Computed values

Zn2Co in No. 63
functional: r2SCAN meta-GGA
C44: 70.8 GPa
C55: 42.5 GPa
C66: 19.8 GPa

SrGa2Al2 in I4/mmm
functional: r2SCAN meta-GGA
C11: 109 GPa
C12: 32.9 GPa
C13: 36.4 GPa
C33: 123 GPa
C44: 40.0 GPa
C66: 40.8 GPa

GaAgBa2 in No. 11
functional: r2SCAN meta-GGA
C11: 40.2 GPa
C12: 11.5 GPa
C13: 19.8 GPa
C22: 50.4 GPa
C23: 17.2 GPa
C33: 38.8 GPa

AuNiSr2 in No. 38
functional: r2SCAN meta-GGA
C44: 24.5 GPa
C55: 23.1 GPa
C66: 23.4 GPa

RbZr2(AsO4)3 in R-3c
functional: r2SCAN meta-GGA
C11: 134 GPa
C12: 70.2 GPa
C13: 88.2 GPa
C33: 157 GPa
C44: 60.6 GPa
C14: -13.4 GPa

CuPtGaO4 in Imma
functional: r2SCAN meta-GGA
C11: 256 GPa
C12: 112 GPa
C13: 128 GPa
C22: 293 GPa
C23: 148 GPa
C33: 241 GPa

PdNi2As in No. 63
functional: r2SCAN meta-GGA
C11: 227 GPa
C12: 150 GPa
C13: 155 GPa
C22: 240 GPa
C23: 146 GPa
C33: 238 GPa

BiAu2Ba2As in No. 187
functional: r²SCAN+rVV10
C11: 115 GPa
C12: 53.6 GPa
C13: 25.0 GPa
C33: 66.2 GPa
C44: 25.8 GPa

CrScCa2O6 in No. 14
functional: r²SCAN+U
C46: 6.1 GPa

RhMgBi2O6 in No. 14
functional: r2SCAN meta-GGA
C44: 79.1 GPa
C55: 66.3 GPa
C66: 60.7 GPa
C15: -18.6 GPa
C25: -14.3 GPa
C35: -7.9 GPa

ZnAgPdSr in No. 160
functional: r2SCAN meta-GGA
C11: 107 GPa
C12: 47.7 GPa
C13: 31.2 GPa
C33: 64.8 GPa
C44: 17.7 GPa
C14: 3.5 GPa

Ni(BrO4)2·6H2O in No. 147
functional: r²SCAN+rVV10
C11: 35.1 GPa
C12: 21.6 GPa
C13: 19.3 GPa
C33: 36.0 GPa
C44: 15.4 GPa
C14: -0.2 GPa